DFT results

BEEF-vdW run on trigonal In₂CuGeO₅ [No. 156], at the lattice parameters of Sc₂CuGeO₅ (remark: doubtful: the cells may be in different spin or electronic states, so their differences needn't come from the stated change) finished: density of states within about 0.2 eV of the Fermi level = 0.403 states/eV per atom
optPBE-vdW run on monoclinic Ni₃AuSn₃ [No. 8] finished: density of states within about 0.2 eV of the Fermi level = 0.480 states/eV per atom
DFT (LDA) run on hexagonal SnTe [No. 194] finished: density of states within about 0.2 eV of the Fermi level = 0.209 states/eV per atom, mean Fermi velocity = 7.104 10⁵ m/s
DFT (LDA) run on gray As [No. 166], +3% axial strain in the [112̄0] direction (remark: doubtful: the k-mesh, or the interpolation on it, may be too coarse) finished: density of states within about 0.2 eV of the Fermi level = 0.067 states/eV per atom
DFT-PBEsol run on Au2Ag6Bi [Immm], at 3 GPa (remark: doubtful: the k-mesh, or the interpolation on it, may be too coarse) finished: density of states within about 0.2 eV of the Fermi level = 0.244 states/eV per atom
DFT (r2SCAN) run on hexagonal Sc₄C₂SbAs [No. 187], (112̄0) plane strained biaxially by +0.5% finished: density of states within about 0.2 eV of the Fermi level = 0.271 states/eV per atom, energy relative to the unstrained cell = 0.316 meV/atom, mean in-plane stress, positive in tension = 0.783 GPa
DFT (LDA) run on Mn2NiIn3 [P4/mmm], +3% biaxial strain in the (110) plane finished: density of states within about 0.2 eV of the Fermi level = 0.687 states/eV per atom, spin polarisation near the Fermi level = -8.28 %, largest spin moment on one atom = 2.872 μB
hybrid DFT (HSE06) run on Hf4BN3 [Pm-3m] finished: density of states within about 0.2 eV of the Fermi level = 0.210 states/eV per atom